First-principles data

monoclinic Cu$_{2}$S$_{4}$Tl$_{2}$U in C2/m / DFT (r2SCAN) / effective density of valence states at 300 K: 9.4e+19 per cm³ / distance to the next valence band of its spin: 0.43 eV / distance to the valence top of the other spin: 0.68 eV